First-principles data

Crystal  Space group  System  experiment  Method  Result
mullite-type Al4Bi2O9  -  -  density = 6.12 g/cm³  DFT (r2SCAN)  density 6.21 g/cm³; energy above competing phases -27 meV/atom; cohesive energy 5.63 eV/atom
WTa3  Immm, #71  point defect N_{i}  -  DFT (r2SCAN)  volume that one added N atom takes up 5.9 Å³; change of the cell's net moment with one N atom added 0.00 μB